S-doped wurtzite ZnO (8.33% anion substitution), σ = 0, Zn₄₈O₄₄S₄ supercell, monodomain
functional: r2SCAN meta-GGA
remark: not checked against measurements
stiffness tensor element c11: 197 GPa
stiffness tensor element c12: 117 GPa
stiffness tensor element c13: 105 GPa
stiffness tensor element c33: 216 GPa
stiffness tensor element c44: 37 GPa

polar orthorhombic (Pca21) ZrO2 with Ca on 3.12% of the cation sites and W on 3.12% of the cation sites, stress-free, one quasi-random Zr30CaWO64 cell, single domain, axis 1 the long one and 3 along the polarization as counted from fluorite
functional: DFT (PBEsol)
remark: not checked against measurements
stiffness tensor element c11: 338 GPa
stiffness tensor element c22: 361 GPa
stiffness tensor element c33: 349 GPa
stiffness tensor element c23: 121 GPa
stiffness tensor element c13: 103 GPa
stiffness tensor element c12: 134 GPa

wurtzite ZnO with Ge on 2.08% of the cation sites and compensating vacancies on 2.08% of the cation sites, stress-free, one quasi-random Zn46GeO48 cell, single domain
functional: DFT-LDA
remark: not checked against measurements
stiffness tensor element c11: 204 GPa
stiffness tensor element c12: 126 GPa
stiffness tensor element c13: 112 GPa
stiffness tensor element c33: 222 GPa
stiffness tensor element c44: 36 GPa

Hf₀.₂₅Zr₀.₇₅O₂:Ga (Pca2₁, 6.25% cation-site substitution, 1.56% of O sites vacant for charge balance), unstressed, one Zr₂₃Hf₇Ga₂O₆₃ special quasi-random structure, single-domain, long axis labelled 1, positive 3 along the polarization relative to the fluorite parent phase
functional: DFT (PBEsol)
remark: not checked against measurements
stiffness tensor element c11: 319 GPa
stiffness tensor element c22: 371 GPa
stiffness tensor element c33: 377 GPa
stiffness tensor element c23: 129 GPa
stiffness tensor element c13: 103 GPa
stiffness tensor element c12: 130 GPa